First-principles data

the ordered Hg0.5Zn0.5Te(110) surface (I-42d, #122) (11.1 Å film) was studied in PBEsol, where its VBM depth below vacuum equals 5.00 eV.
Within HSE06, YCd7Se8 (Fmm2, #42) (close pair) is found to have a near-Fermi-level density of states (DOS, window half-width ≈ 0.4 eV) of 0.134 states/eV per atom.